Computed values

compound, symmetry, case, theory, minimum F-Si bond distance at the defect site [Å]
4H-SiC, P63mc, "F on C's site next to vanadium (V, which isn't a vacancy) on Si's site, 4H polytype, charge +3, Cs symmetry", PBEsol at r2SCAN's lattice, 1.874